Computed values

## Sr2Cd3O5 in Cmmm
r2SCAN results
density of states within about 0.2 eV of the Fermi level: 0.099 states/eV per atom

## Mg3HgSe4 in P-43m, +2.4% biaxial strain in the (111) plane, other dimensions held
HSE06 results
theoretical band gap: 2.1 eV

## K2CaCl4 in C2/m
HSE06 results
elastic Debye temperature: 229.5 K

## MgPb4SSe4 in R3m
PET-OMAD-S (machine-learned potential) results
volume: 34 Å³ per atom